Computed values

WC run on ZrTiNSe (P-6m2) finished: calculated Eg = 0.00 eV
HSE06 run on CaMg5Se6 (C2/m), -0.5% biaxial strain in the (100) plane finished: calculated Eg = 3.04 eV
HISS run on ZnGaAlS3O (P1, No. 1) finished: calculated Eg = 3.98 eV
r²SCAN+rVV10 run on CoAgTe4 (P2/m) finished: calculated Eg = 0.00 eV
SCAN+rVV10 run on dizinc stannate (Zn2SnO4) (I41/amd, No. 141), at 9 GPa finished: calculated Eg = 1.58 eV
LDA+U run on CdO (P63mc) finished: calculated Eg = 0.00 eV; vs experiment: CdO (Fm-3m): optical gap = 2.5 eV
HISS run on PtAg3 (Pm-3m) finished: calculated Eg = 0.00 eV
HSE06 run on CdAlSiN3 (P21, No. 4), +1.5% biaxial strain in the (100) plane finished: calculated Eg = 3.21 eV